Simulation summary

O vacancy in the vicinity of the a-HfO2/a-La2O3 interface, 5.2 Å into the amorphous HfO2 from interface 2, at a site bonded to 3 Hf
functional: HISS
remark: one site in one model; the glass itself may hold the carrier; the same calculation in HSE06 missed its lab check
E_t − E_v (-1/-2), a-La2O3: 4.88 eV

O vacancy with added F near the amorphous La2O3/amorphous SiO2 interface, 1.8 Å into the amorphous La2O3 from interface 1
functional: HSE06
remark: one site in one model; a metastable level; the glass itself may hold the carrier; includes a wider rearrangement of the stack; this method missed its lab check
E_t − E_v (+2/+1), a-La2O3: 0.89 eV
E_t − E_v (+1/0), a-La2O3: 4.34 eV